Computed values

amorphous SiO2 surface with an OH density of 4.1 nm⁻², reaction Mo(CO)6 → Mo(CO)5* + CO at a full inhibitor layer of trimethoxy(propyl)silane (bound by Si(nPr)(OMe)3 + H* → SiC5H13O2* + CH4O; 2.8 per nm²), less one molecule per cell,, 1.45 nm² cell, gas at 10 Pa by transition-state theory on HSE06-D3(BJ)//r2SCAN+rVV10 (remark: not checked against measurements; one patch of a glass that a learned potential made; the slab has a lower form; with estimated vibrations) → Arrhenius activation energy of the surface reaction starting from the adsorbed state at 250 °C 1.26 eV, log10 of the forward rate constant from the adsorbed state (s⁻¹) at 250 °C -0.4, log10 of the reverse rate constant in s⁻¹ at 250 °C 7.4, base-10 logarithm of the reactive sticking coefficient, 250 °C -10.8
H-capped silicon (100)-(2×1) surface, one H on each atom of the dimers, reaction H2 → H* + H* (opening one of the surface's Si-Si bonds), 1.18 nm² cell, gas at 10 Pa by transition-state theory on optB88-vdW//r2SCAN+rVV10 (remark: r2SCAN+rVV10 missed its lab check on barriers) → Arrhenius activation energy of the surface reaction starting from the adsorbed state at 250 °C 2.47 eV, log10 of the forward rate constant from the adsorbed state (s⁻¹) at 250 °C -13.2, log10 of the reverse rate constant in s⁻¹ at 250 °C -12.3, base-10 logarithm of the reactive sticking coefficient, 250 °C -25.8
clean Cu(111), reaction RuO4 → RuO3* + O* at a full inhibitor layer of butanethiol (bound by BuSH → C4H9S* + ½ H2; 6.1 per nm²), 1.48 nm² cell, gas at 10 Pa by transition-state theory on rev-vdW-DF2//r2SCAN+rVV10 (remark: not checked against measurements; from a constrained structure, not a true saddle; includes a rearrangement of the surface; the adsorbed precursor is ionized, so this holds only at about one per cell; the inhibitors move aside, over an unknown barrier; the top may be a constrained point on the way into the layer; with estimated vibrations) → Arrhenius activation energy of the surface reaction starting from the adsorbed state at 250 °C 1.57 eV, log10 of the forward rate constant from the adsorbed state (s⁻¹) at 250 °C -2.5
amorphous Al2O3 surface with an OH density of 7.2 nm⁻², reaction [C8H17S]* + MoO2Cl2 → Cl* + [C8H17S]MoO2Cl at a full inhibitor layer of 1-octanethiol (bound by OctSH + OH* → C8H17S* + H2O; 4.5 per nm²), less one molecule per cell,, 1.11 nm² cell, gas at 10 Pa by transition-state theory on optB88-vdW//r2SCAN+rVV10 (remark: not checked against measurements; from a constrained structure, not a true saddle; one patch of a glass that a learned potential made; the slab has a lower form; the true top may be higher; with estimated vibrations) → Arrhenius activation energy of the surface reaction starting from the adsorbed state at 400 °C 0.47 eV, log10 of the forward rate constant from the adsorbed state (s⁻¹) at 400 °C 9.7, log10 of the reverse rate constant in s⁻¹ at 400 °C 10.0, base-10 logarithm of the reactive sticking coefficient, 400 °C -5.0
amorphous HfO2 with 6.7 OH per nm², reaction O-H* + HfCl4 → O-HfCl3* + HCl, 1.19 nm² cell, gas at 10 Pa by transition-state theory on r2SCAN+rVV10 (remark: this method missed its lab check on sticking probabilities; one patch of a glass that a learned potential made) → Arrhenius activation energy of the surface reaction starting from the adsorbed state at 250 °C 1.09 eV, log10(ν / s⁻¹) of the reaction out of the adsorbed state at 250 °C 12.5, log10 of the forward rate constant from the adsorbed state (s⁻¹) at 250 °C 1.9, log10 of the reverse rate constant in s⁻¹ at 250 °C 10.5, base-10 logarithm of the reactive sticking coefficient, 250 °C 0.0
TiN(111) with a full monolayer of O at the next-layer N lattice sites and 1/3 ML H bonded to O, reaction O-H* + MoCl5 → O-MoCl4* + HCl at a full inhibitor layer of trimethoxy(propyl)silane (bound by Si(nPr)(OMe)3 + H* → SiC5H13O2* + CH4O; 1.8 per nm²), less one molecule per cell,, 1.62 nm² cell, gas at 10 Pa by transition-state theory on r2SCAN+rVV10 (remark: not checked against measurements; each molecule is taken to wait as the bound ion; the adsorbed precursor is ionized, so this holds only at about one per cell; with estimated vibrations) → Arrhenius activation energy of the surface reaction starting from the adsorbed state at 400 °C 0.50 eV, log10(ν / s⁻¹) of the reaction out of the adsorbed state at 400 °C 13.4, log10 of the forward rate constant from the adsorbed state (s⁻¹) at 400 °C 9.6
bare TiSi2(001) in the C54 phase, reaction MoCl5 → MoCl4* + Cl* at a full inhibitor layer of acetic acid (bound by AcOH → C2H3O2* + H*; 3.2 per nm²), 1.57 nm² cell, gas at 10 Pa by transition-state theory on r2SCAN+rVV10 (remark: not checked against measurements; an unconfirmed saddle; the slab has a lower form; with estimated vibrations) → Arrhenius activation energy of the surface reaction starting from the adsorbed state at 400 °C 0.25 eV, log10(ν / s⁻¹) of the reaction out of the adsorbed state at 400 °C 13.2, log10 of the forward rate constant from the adsorbed state (s⁻¹) at 400 °C 11.3, base-10 logarithm of the reactive sticking coefficient, 400 °C 0.0
clean W(110), reaction Hf(NEtMe)4 → C12H31HfN4* + H* (by C-H scission; Hf(NEtMe)4 = tetrakis(ethylmethylamido)hafnium), 1.13 nm² cell, gas at 10 Pa by transition-state theory on rev-vdW-DF2//r2SCAN+rVV10 (remark: this method missed its lab check on sticking probabilities; crowded by its periodic images) → Arrhenius activation energy of the surface reaction starting from the adsorbed state at 250 °C 0.29 eV, log10 of the forward rate constant from the adsorbed state (s⁻¹) at 250 °C 10.1, log10 of the reverse rate constant in s⁻¹ at 250 °C 1.6, base-10 logarithm of the reactive sticking coefficient, 250 °C 0.0
bare Ru(0001), reaction TiCl4 → TiCl3* + Cl*, 1.01 nm² cell, gas at 10 Pa by transition-state theory on optB88-vdW//r2SCAN+rVV10 (remark: r2SCAN+rVV10 missed its lab check on sticking probabilities; a higher saddle may lie on the way; other bonds change too) → Arrhenius activation energy of the surface reaction starting from the adsorbed state at 250 °C 0.22 eV, log10 of the forward rate constant from the adsorbed state (s⁻¹) at 250 °C 10.7, log10 of the reverse rate constant in s⁻¹ at 250 °C 9.7, base-10 logarithm of the per-site forward rate in s⁻¹ at 250 °C, assuming no reverse reaction 4.2
amorphous Si3N4 functionalized with fluorine at 4.3 atoms/nm² and NH at 4.3 groups/nm², reaction F* + BuSH → SBu* + HF (BuSH = butanethiol), 1.16 nm² cell, gas at 10 Pa by transition-state theory on r2SCAN+rVV10 (remark: this method missed its lab check on sticking probabilities; its edge-sharing tetrahedra may be unusually reactive; one patch of a glass that a learned potential made; the slab has a lower form) → Arrhenius activation energy of the surface reaction starting from the adsorbed state at 250 °C 1.77 eV, log10(ν / s⁻¹) of the reaction out of the adsorbed state at 250 °C 11.3, log10 of the forward rate constant from the adsorbed state (s⁻¹) at 250 °C -5.8, log10 of the reverse rate constant in s⁻¹ at 250 °C 5.0, base-10 logarithm of the reactive sticking coefficient, 250 °C -16.9
amorphous TiO2 surface with an OH density of 4.1 nm⁻², reaction [C4H9S]* + Ru(tmm)(CO)3 → [C4H9S]Ru(tmm)(CO)2* + CO (Ru(tmm)(CO)3 = tricarbonyl(trimethylenemethane)ruthenium) at a full inhibitor layer of butanethiol (bound by BuSH + OH* → C4H9S* + H2O; 2.7 per nm²), less one molecule per cell,, 1.46 nm² cell, gas at 10 Pa by transition-state theory on rev-vdW-DF2//r2SCAN+rVV10 (remark: not checked against measurements; from a constrained structure, not a true saddle; one patch of a glass that a learned potential made; with estimated vibrations) → Arrhenius activation energy of the surface reaction starting from the adsorbed state at 250 °C 0.89 eV, log10 of the forward rate constant from the adsorbed state (s⁻¹) at 250 °C 4.6, log10 of the reverse rate constant in s⁻¹ at 250 °C 10.7, base-10 logarithm of the reactive sticking coefficient, 250 °C -9.0
bare Mo(110), reaction MoCl5 → MoCl4* + Cl* at a full inhibitor layer of butanethiol (bound by BuSH → C4H9S* + ½ H2; 5.9 per nm²), 1.54 nm² cell, gas at 10 Pa by transition-state theory on r2SCAN+rVV10 (remark: not checked against measurements; each molecule is taken to wait as the bound ion; from a constrained structure, not a true saddle; the adsorbed precursor is ionized, so this holds only at about one per cell; the inhibitors move aside, over an unknown barrier; the top may be a constrained point on the way into the layer; with estimated vibrations) → Arrhenius activation energy of the surface reaction starting from the adsorbed state at 400 °C 1.67 eV, log10(ν / s⁻¹) of the reaction out of the adsorbed state at 400 °C 12.4, log10 of the forward rate constant from the adsorbed state (s⁻¹) at 400 °C -0.1, base-10 logarithm of the per-site forward rate in s⁻¹ at 400 °C, assuming no reverse reaction -1.0
amorphous Ta2O5 surface with an OH density of 4.7 nm⁻², reaction pyridine → C5H5N(H)* (in which the surface's O-H bond parts, with what it took from the surface in brackets), 1.27 nm² cell, gas at 10 Pa by transition-state theory on HSE06-D3(BJ)//r2SCAN+rVV10 (remark: r2SCAN+rVV10 missed its lab check on sticking probabilities; from a constrained structure, not a true saddle; one patch of a glass that a learned potential made; the slab has a lower form; with estimated vibrations) → Arrhenius activation energy of the surface reaction starting from the adsorbed state at 250 °C 0.28 eV, log10 of the forward rate constant from the adsorbed state (s⁻¹) at 250 °C 9.7, base-10 logarithm of the per-site forward rate in s⁻¹ at 250 °C, assuming no reverse reaction 4.4
clean Co(0001), reaction Hf(NMe2)4 → C8H23HfN4* + H* (by C-H scission; Hf(NMe2)4 = tetrakis(dimethylamido)hafnium) at a full inhibitor layer of 3-hexyne (bound by hexyne → C6H9* + ½ H2; 3.4 per nm²), less one molecule per cell,, 1.47 nm² cell, gas at 10 Pa by transition-state theory on r2SCAN+rVV10 (remark: not checked against measurements; with estimated vibrations) → Arrhenius activation energy of the surface reaction starting from the adsorbed state at 250 °C 1.04 eV, log10(ν / s⁻¹) of the reaction out of the adsorbed state at 250 °C 9.9, log10 of the forward rate constant from the adsorbed state (s⁻¹) at 250 °C -0.1, log10 of the reverse rate constant in s⁻¹ at 250 °C 6.0, base-10 logarithm of the reactive sticking coefficient, 250 °C -11.7